DFT results

r²SCAN+rVV10 gives the reaction PH2C(CH3)3(g) → PH2* + C(CH3)3* (dissociative adsorption; the two halves go to the two atoms of one dimer) at whichever two nearby dimer atoms give the lowest path (bare Si and bare Si) on clean (001) surface of silicon with 2×1 periodicity (2.36 nm² cell) a ZPE correction to the adsorption energy of the unreacted adsorbed state of 0.04 eV and a ZPE contribution to the overall reaction energy, from the separated reactants to the product of 0.00 eV.